Crystal; Symmetry; Case; Theory; Remark; Result; experiment
Al1 Mg4 Se5; I4/mmm, no. 139; -; r²SCAN; -; density of states within about 0.2 eV of the Fermi level 0.070 states/eV per atom; -
Co1 Cu2 Ni2; Imm2, no. 44; -; PBEsol; -; "density of states within about 0.2 eV of the Fermi level 0.922 states/eV per atom; spin polarisation near the Fermi level -59.33 %; largest spin moment on one atom 1.655 μB"; -
Ir1 Ru1; P-3m1, no. 164; -3% (0001) biaxial strain, out-of-plane dimension fixed; PBEsol; doubtful: the average over energy may be far from the value at the Fermi level itself, and can even change the other way; density of states within about 0.2 eV of the Fermi level 0.827 states/eV per atom; -
Se4 Ta2 Te2 Zr1; P3m1, no. 156; at the lattice parameters of ZrPt2Se4Te2; r2SCAN+rVV10; -; density of states within about 0.2 eV of the Fermi level 0.636 states/eV per atom; -
Au3 Ta2; I4/mmm, no. 139; +1% [100] uniaxial strain; PBEsol; -; "density of states within about 0.2 eV of the Fermi level 0.594 states/eV per atom; energy relative to the unstrained cell 1.067 meV/atom; uniaxial stress, positive in tension 2.086 GPa"; -
Fe1 Mn4 Pd3; Pmmm, no. 47; at the lattice parameters of Mn4FeNi3; PBEsol; -; "density of states within about 0.2 eV of the Fermi level 0.973 states/eV per atom; spin polarisation near the Fermi level 7.58 %; largest spin moment on one atom 3.489 μB"; -
Fe1 Ga1 Sn1 Zr6; P-6, no. 174; -; PBEsol+SOC; -; density of states within about 0.2 eV of the Fermi level 1.144 states/eV per atom; -
C1 Ga1 Mo2; R-3m, no. 166; -; PBEsol+SOC; -; "density of states within about 0.2 eV of the Fermi level 0.984 states/eV per atom; mean Fermi velocity 3.556 10⁵ m/s"; -
As2 Pb1 Pd7; I4/mmm, no. 139; -; r2SCAN-L; doubtful; density of states within about 0.2 eV of the Fermi level 0.473 states/eV per atom; -
Hf3Zr3PtSb2; P-62m; -1% biaxial strain in the (0001) plane; r²SCAN; -; "density of states within about 0.2 eV of the Fermi level 0.614 states/eV per atom; energy relative to the unstrained cell 3.484 meV/atom; mean in-plane stress, positive in tension -2.428 GPa"; -
Cd1 Mn1 Si1; P4/nmm, no. 129; at the lattice parameters of MgMnSi; LDA; -; "density of states within about 0.2 eV of the Fermi level 0.543 states/eV per atom; spin polarisation near the Fermi level -1.90 %; largest spin moment on one atom 1.764 μB"; -
B1 Sb2 Sc4; I4/mmm, no. 139; -3% (100) biaxial strain, out-of-plane dimension fixed; r²SCAN; -; "density of states within about 0.2 eV of the Fermi level 0.613 states/eV per atom; mean in-plane stress, positive in tension -7.344 GPa"; -
YCo2P2; P4/nmm; -; PBEsol; -; "density of states within about 0.2 eV of the Fermi level 0.572 states/eV per atom; spin polarisation near the Fermi level 14.51 %; largest spin moment on one atom 0.352 μB"; -
Ca5 Ga4 Pb1; P4/mmm, no. 123; -; PBEsol; -; density of states within about 0.2 eV of the Fermi level 0.425 states/eV per atom; -
Ir1 La4 S2 Se1; P2/m, no. 10; -; r²SCAN; -; density of states within about 0.2 eV of the Fermi level 0.712 states/eV per atom; -
C54 TiGe2; -; +1% equibiaxial strain in (010); WC; -; density of states within about 0.2 eV of the Fermi level 0.380 states/eV per atom; -
D019 Fe3Ga; P6_3/mmc, no. 194; +3% equibiaxial strain in (0001); AM05; -; "density of states within about 0.2 eV of the Fermi level 0.612 states/eV per atom; spin polarisation near the Fermi level -31.63 %; largest spin moment on one atom 2.231 μB"; unstrained Fe3Ga (Fm-3m): ordered moment = 1.5 μB (for Fe, 298 K, site A)
C2 Cd1 Si1 Ti4; P-6m2, no. 187; -; r²SCAN; -; density of states within about 0.2 eV of the Fermi level 0.398 states/eV per atom; -
C1 N1 V1 Zr1; R3m, no. 160; +1% [0001] uniaxial strain; LDA; -; "density of states within about 0.2 eV of the Fermi level 0.452 states/eV per atom; mean Fermi velocity 3.922 10⁵ m/s"; -
La2 Mn1 P4 Pd3; P-4m2, no. 115; -; r2SCAN+SOC; not the ground state; "density of states within about 0.2 eV of the Fermi level 0.324 states/eV per atom; largest spin moment on one atom 3.772 μB; largest orbital moment on one atom, in size 0.008 μB"; -
Bi1 C2 La6 Sb1; Fm-3m, no. 225; -; r²SCAN; -; "density of states within about 0.2 eV of the Fermi level 0.715 states/eV per atom; shear modulus (Hill average) 40.30 GPa; Young's modulus (Hill average) 100.4 GPa; elastic constant C11 134.5 GPa; elastic constant C12 31.57 GPa; elastic constant C44 34.20 GPa"; -
Ir2Al3; I4/mmm; -; vdW-DF-C09; -; density of states within about 0.2 eV of the Fermi level 0.596 states/eV per atom; -
WTi4; C2/m; -; LDA; -; density of states within about 0.2 eV of the Fermi level 1.437 states/eV per atom; -
TaMoCo5Pt; P4/mmm; -; LDA; -; "density of states within about 0.2 eV of the Fermi level 0.913 states/eV per atom; spin polarisation near the Fermi level -4.60 %; largest spin moment on one atom 0.205 μB"; -
1T-VSe2; -; -; PBEsol; -; "density of states within about 0.2 eV of the Fermi level 0.553 states/eV per atom; mean Fermi velocity 2.900 10⁵ m/s; spin polarisation near the Fermi level 1.61 %; largest spin moment on one atom 0.749 μB"; -
C1 Ge1 Si3; C2/m, no. 12; at 4 gigapascals; GFN1-xTB (tight binding); -; density of states within about 0.2 eV of the Fermi level 0.105 states/eV per atom; -
LaYAg3Zn; Cm; -; r²SCAN; -; density of states within about 0.2 eV of the Fermi level 0.657 states/eV per atom; -
TiPdSi; P-62m; -; PBEsol; -; "density of states within about 0.2 eV of the Fermi level 0.556 states/eV per atom; shear modulus (Hill average) 88.11 GPa; Young's modulus (Hill average) 227.6 GPa; energy relative to the Pnma structure 36.59 meV/atom; Poisson's ratio (Hill average) 0.291; longitudinal speed of sound in a polycrystal 6.555 km/s"; -
Au3 In3 Ni3 Pd1; P3m1, no. 156; -; r2SCAN+rVV10; -; density of states within about 0.2 eV of the Fermi level 0.496 states/eV per atom; -
Co3 Cu1 O1; Pm-3m, no. 221; -; PBEsol+SOC; -; "density of states within about 0.2 eV of the Fermi level 1.276 states/eV per atom; largest spin moment on one atom 1.273 μB; largest orbital moment on one atom, in size 0.107 μB"; -
PbSn2HgTe4; Cmmm; -; MGGAC; -; density of states within about 0.2 eV of the Fermi level 0.120 states/eV per atom; -
SbAsSe; P4/nmm; -; PBEsol+SOC; -; density of states within about 0.2 eV of the Fermi level 0.353 states/eV per atom; -